ZnSbO3F (Pca21) / r2SCAN+rVV10 / average volume per atom 11.2 A^3/atom
Li2CdZnGeO5 (#4) / SCAN / average volume per atom 11.7 A^3/atom
Mg2Zr5Ta2N10 (R-3m) / DFT (r2SCAN) / average volume per atom 11.9 A^3/atom
CoAlO3 (Pna21) / DFT (r2SCAN) / average volume per atom 8.3 A^3/atom
CuInPb2 (I4/mcm) / DFT (r2SCAN) / average volume per atom 24.4 A^3/atom
WCo2Zn (#225) / DFT (r2SCAN) / average volume per atom 12.3 A^3/atom
hexagonal close-packed xenon / rev-vdW-DF2 / average volume per atom 59.9 A^3/atom
AlTaN2 (#194) / DFT (r2SCAN) / average volume per atom 9.5 A^3/atom